DFT results

* V$_{2}$Ni$_{9}$Sn [P4/mmm]: DFT (r2SCAN) optical absorption per unit volume of a small spherical particle in water between 400 and 700 nm 10 μm²/μm³, optical absorption per unit volume of a small spherical particle in water between 700 and 1350 nm 2.4 μm²/μm³
* La$_{2}$IrPt [Amm2]: DFT (r2SCAN) imaginary dielectric function ε$_{2}$ (interband only) at 0.5 eV 19, imaginary dielectric function ε$_{2}$ (interband only) at 0.75 eV 12, imaginary dielectric function ε$_{2}$ (interband only) at 1 eV 11, imaginary dielectric function ε$_{2}$ (interband only) at 1.25 eV 16, imaginary dielectric function ε$_{2}$ (interband only) at 1.5 eV 24, imaginary dielectric function ε$_{2}$ (interband only) at 2 eV 25
* Na3Th(PO4)(P2O7) [P-1]: DFT (r2SCAN) m$_{e}$* (DOS) 29 m₀, effective DOS N$_{c}$ (T = 300 K) 3.9e+21 cm^-3, energy separation to the next conduction band 0.01 eV, effective mass of holes 8.3 m₀, density of states effective mass of holes 9.6 m₀, 300 K effective density of valence-band states N$_{V}$ 7.4e+20 cm^-3
* Sr6Bi2AsSe [P21/c]: r2SCAN+rVV10 N(E$_{F}$) including spin-orbit coupling 0.27 per eV per atom